HSE06 predicts that Ta substitution at Mo paired with a neighbouring H adatom, free-standing 2D 2H-MoSe2 (remark: the carrier is lower when delocalised; the same atoms are lower as another defect; such values missed their lab check) has a transition level above valence band (+1/0) of -0.30 eV, a transition level below conduction band (+1/0) of 2.28 eV and a transition level relative to the vacuum level (+1/0) of -6.03 eV.
r2SCAN+rVV10 predicts that the reaction Ga (adatom) + In (top layer) → Ga (top layer) + In (adatom) (incorporation of an adatom) on clean InP(110) (1.47 nm² cell) has a change in the cell's outward dipole (with Ga in the top layer, and the In atom that it displaced as an adatom nearby, from the slab with Ga as an adatom) of 0.00 e Å.
transition-state theory on ωB97M-V//r2SCAN+rVV10 predicts that the reaction O-H* + HfCl4 → O-HfCl3* + HCl at a full inhibitor layer of aniline (bound by aniline + OH* → C6H6N* + H2O; 3.9 per nm²), less one molecule per cell, on OH-terminated amorphous Ta2O5 (4.7 OH nm⁻²) (1.27 nm² cell, gas at 10 Pa) (remark: not checked against measurements; one patch of a glass that a learned potential made; the slab has a lower form; with estimated vibrations) has a log10 of the net rate per site in s⁻¹, ignoring competing reactions (150 °C) of 1.1, a log10 of the net rate per site in s⁻¹, ignoring competing reactions (250 °C) of 2.3 and a log10 of the net rate per site in s⁻¹, ignoring competing reactions (350 °C) of 1.9.
PBE0-D3(BJ) predicts that the gas-phase reaction Si(NMe2)3(OiPr) → Si(NMe2)3(OH) + propene (remark: not checked against measurements) has a reaction enthalpy at 298 K of 73.5 kJ/mol and a reaction entropy at 298 K and 1 bar of 194 J/(mol K).